{"compound": "Sn-O bond breaking in Sn(CH₃)(OH)₂-OSn(OH)₂CH₃ by aqueous H₂PO₄⁻, as a cluster model of a tin-oxo resist", "system": "pathway with the entering group first bound to the metal, at 1 M etchant with 3 more explicit waters", "method": "LC-ωPBE-D3(BJ)/SMD//B3LYP-D4", "remark": "this method missed its lab check; no saddle was found, so a constrained structure stands in for it; includes the metal's uptake of water; the metal may hold too few waters; forms with a further bridge, which can be much lower, were left out", "Gibbs energy of the third transition state relative to the separated reactants (Sn-O forms and Sn-O breaks, 25 °C) [kJ/mol]": -22.5}